Calculated properties

At the GGA-PBEsol level, SrPdZn in Pnma, No. 62 shows a θ_D from the mean sound velocity of 231.6 K.